DFT results

formula  space group  method  wire-grid extinction ratio at 365 nm [dB]  wire-grid transmittance at 365 nm [%]
sodium gallium germanide Na2Ga2Ge  Cmcm, No. 63  Meep, on r2SCAN  25.0  65
strontium platinum silicide SrPtSi  P-6m2, No. 187  Meep, on r2SCAN  12.0  59